Computed values

With diffusion Monte Carlo on cohesion (with LDA's fixed nodes), we obtain for Sr$_{2}$ScF$_{7}$ (#14) an atomisation energy per atom calculated with diffusion QMC of 5.577 eV per atom.